{"formula": "CdCo3Ge2", "sg": "No. 191", "xc": "LDA", "magnetic moment per atom [μ_B/atom]": 0.06}